r2SCAN + Landauer transport run on hcp Ru (10-13)[1-210] symmetrical tilt grain boundary containing B, interstitial solute, areal density 4.5 nm⁻² (remark: this method missed its lab check on pure metals' clean boundaries; may not be converged) finished: added area-specific resistance vs. the undoped boundary = 0.050 fΩ m², RA = 0.369 fΩ m², average probability of electron reflection = 39.3 %, conductance per area from the Landauer formula = 1.066 ×10¹⁵ S/m²